Simulation summary

Task: estimate the HSE result for a C interstitial defect neighboring a Sn substitutional (Cᵢ–Sn_Si) in diamond cubic Si (charge +1, spin 1/2, about Cs symmetry, nucleus: Si with 4 Si at 2.33 to 2.36 Å, 3.2 Å from the atom with the most spin, mean of 2 alike) (remark: sensitive to the k-mesh; rough, as it's sensitive to the k-mesh; the isotropic part lacks core polarization).
Answer: ²⁹Si A-tensor principal component of least magnitude -25.3 MHz, ²⁹Si hyperfine parameter A2 (principal values ordered by magnitude) -26.1 MHz and ²⁹Si principal hyperfine coupling constant of largest magnitude -41.3 MHz

Task: estimate the HSE result for In substituting for Si (In_Si) in 4H-SiC (space group P6₃mc, No. 186) (4H polytype, charge 0, spin 1/2, on the hexagonal site of Si, about C1 symmetry, nucleus: Si with 4 C at 1.86 to 1.90 Å, 1.86 Å from the atom with the most spin) (remark: the isotropic part lacks core polarization).
Answer: ²⁹Si A-tensor principal component of least magnitude 22.8 MHz, ²⁹Si hyperfine parameter A2 (principal values ordered by magnitude) 30.0 MHz and ²⁹Si principal hyperfine coupling constant of largest magnitude 31.1 MHz